Calculations on a C atom occupying a N lattice site (next to 1 Zr) in ordered BaZr0.5Ti0.5N2 (P4mm) (1 in every 16 substituted) with r2SCAN yield a largest single-site spin moment (m_max) of 0.337 μ_B.
Calculations on BaMnZnF6 (P312) with AM05 yield a largest single-site spin moment (m_max) of 4.592 μ_B.
Calculations on Li2MnTeO6 (C2) with r2SCAN yield a largest single-site spin moment (m_max) of 2.622 μ_B.
Calculations on a neutral Cs vacancy in Cs2LiYI6 (Fm-3m) (40-atom cell) with r2SCAN yield a largest single-site spin moment (m_max) of 0.036 μ_B.
With rVV10, we obtain for a sheet of Mg2MnI6 (P-31m) (2-layer) a largest single-site spin moment (m_max) of 4.514 μ_B.
Calculations on a neutral Cu-on-Sb antisite in CuSbF6 (Fm-3m) (32-atom cell) with r2SCAN yield a largest single-site spin moment (m_max) of 0.814 μ_B.
Calculations on a B atom occupying a Ge lattice site in Zn2GeO4 (I41/amd) (1 in every 4 substituted) with r2SCAN yield a largest single-site spin moment (m_max) of 0.137 μ_B.
With r2SCAN, we obtain for the (010) surface of In2CrTeO8 (Cmmm) (10.3 Å film) a largest single-site spin moment (m_max) of 1.903 μ_B.